When TlCoNbS3 (#11) is calculated with r²SCAN, the formation enthalpy is -0.85 eV per atom.
When K3Li2CuF8 (P-3m1) is calculated with r²SCAN, the formation enthalpy is -2.68 eV per atom.
We ran r²SCAN on Li6Zr2O7 (#15) and found that its formation enthalpy is -2.78 eV per atom.
When C16H14N4NiO6S4 (#2) is calculated with r2SCAN+rVV10, the formation enthalpy is -0.22 eV per atom.
When Sn5AsP4 (#71) is calculated with r²SCAN, the formation enthalpy is -0.01 eV per atom.
When Ag2GeSiSe4 (#31) is calculated with r2SCAN+rVV10, the formation enthalpy is -0.26 eV per atom.
When K2GeTe5 (#140) is calculated with r2SCAN+rVV10, the formation enthalpy is -0.58 eV per atom.
We ran r²SCAN on Ba3Si2 (#96) and found that its formation enthalpy is -0.48 eV per atom.
When La2MgAu4Sn (#164) is calculated with r²SCAN, the formation enthalpy is -0.79 eV per atom.
When Zn2InTaN4 (#31) is calculated with r²SCAN, the formation enthalpy is -0.55 eV per atom.
When Zr4InGeC2 (#187) is calculated with r²SCAN, the formation enthalpy is -0.86 eV per atom.
We ran r2SCAN+U on CaMgMnF6 (#163) and found that its formation enthalpy is -3.61 eV per atom.